Computed values

Calculations on an O atom (bonded to 2 In and 1 Zn at 1.91 to 2.19 Å) in amorphous InGaZnO4 with a low mass density of 5.53 g cm⁻³ (pristine structure from quench run 6) with r2SCAN with semicore states (remark: such values missed their lab check; a learned potential made the glass; the sign means little, as η is near 1) yield an oxygen-17 quadrupolar coupling C_Q of 2.00 MHz.